First-principles data

ordered Pd$_2$Ge$_{0.5}$Sn$_{0.5}$ in P$\bar{6}$m2, hexagonal | rSCAN | average volume per atom 15.8 A^3/atom
In4GaAlN6 in P3m1 | PET-MAD-S 1.6 (machine-learned potential) | average volume per atom 14.0 A^3/atom
SnAuZnLi in F$\bar{4}$3m, cubic | r²SCAN+SOC | average volume per atom 17.3 A^3/atom
SnPb$_6$S$_7$ in R$\bar{3}$, rhombohedral | PBE | average volume per atom 27.3 A^3/atom